Computed values

A (110)-oriented slab of SrF2 (strontium fluoride) (about 8 Å thick, with Ca for the outermost Sr) was studied in DFT-PBEsol, where its IP equals 6.89 eV.

the rock-salt NbC (001) surface (9.0 Å film) was studied in DFT-PBE, where its mean nearest-neighbour distance equals 2.141 Å, its vertical distance between the film's topmost and bottommost nuclei equals 6.783 Å and its minimum nearest-neighbour distance equals 2.046 Å.

Within DFT-PBEsol, the tetragonal AgGaS2 (110) surface (4.1 Å film) (remark: doubtful: it includes the strain energy of another functional's geometry) is found to have a γ_surf of 0.37 J/m2.

The (010) surface of MgPbS2 (magnesium lead sulfide) in Pmmn (17.1 Å film) was studied in r2SCAN+rVV10 (remark: doubtful: it includes the strain energy of another functional's geometry), where its γ_surf equals 0.29 J/m2.